Simulation summary

BeZnGe2As4 (Pc, No. 7) was studied in PBEsol-1/2, where its E_g (PBEsol-1/2) equals 1.25 eV.